r2SCAN ΔSCF on r2SCAN+rVV10 geometries gives a surface Zn atom (bonded to 3 O, and to Cl of the adsorbate; 0.1 Å below the adsorbate-free surface's top heavy atom) beside the adsorbed product of the step TiCl3* → TiCl2* + Cl* (earlier: TiCl4 dissociates at its bond to Cl) on bare (10-10) facet of hexagonal wurtzite ZnO (areal coverage of 0.75 per square nanometer) (remark: its lab check passed, but had no case like this; the product may have lower forms) a Zn 2p3/2 BE shift from the substrate signal of 0.98 eV, an initial-state term of ΔEB(Zn 2p3/2) relative to the substrate line of 0.92 eV and a screening component of the substrate-referenced zinc 2p3/2 binding-energy shift of 0.06 eV.